Within r2SCAN+rVV10, monoclinic Ag2O2Te in Pc is found to have a computed E_g of 0.00 eV.